Calculated properties

Calculations on an I atom (bonded to Si, and to Si and Co of the surface; one of 2 alike) of intact adsorbed SiI4 on pristine CoSi₂(111) terminated by a complete Si–Co–Si triple layer (adsorbed at a surface density of 0.91 × 10¹⁴ per cm²) with r2SCAN+rVV10 (remark: at best metastable, as a reacted form is lower) yield a bond length I-Si of 2.81 Å, a bond length I-Si (to the surface) of 2.72 Å, a bond length I-Co (to the surface) of 2.76 Å and a height above the adsorbate-free surface's top heavy atom of 2.1 Å.